DFT results

the third transition state in the aqueous cleavage of the Zr-O bond of Zr(OH)3-OZr(OH)3 (a cluster model of ZrO2) by acetic acid, 3 further explicit waters, etchant at 1 mol/L, a path on which the metal first binds the new group; at this point: Zr-O breaks by ωB97M-V/SMD//B3LYP-D4 -> Zr-O Wiberg bond order (bond to the leaving group) 0.08, intrinsic atomic orbital charge on the central Zr 1.78 e, intrinsic atomic orbital charge on the leaving O -0.71 e
the second intermediate in the aqueous cleavage of the Zr-O bond of Zr(OH)3-OZr(OH)3 (a cluster model of ZrO2) by HF2⁻, 2 further explicit waters, etchant at 1 mol/L, a path on which the metal first binds the new group; at this point: with the bond whole and a new group other than water on the metal by ωB97M-V/SMD//B3LYP-D4 -> Zr-O Wiberg bond order (bond to the leaving group) 0.97, intrinsic atomic orbital charge on the central Zr 1.74 e, intrinsic atomic orbital charge on the leaving O -0.85 e